First-principles data

[PBEsol] MoAl4 (space group Cm, #8), gallium-on-aluminum substitution (site 6 of 7), 1 in 24: density of states within about 0.4 eV of the Fermi level = 0.372 states/eV per atom
[BLYP] half-Heusler MgNiSb (space group F-43m), In substituting for Mg, 1 in 8: density of states within about 0.4 eV of the Fermi level = 0.461 states/eV per atom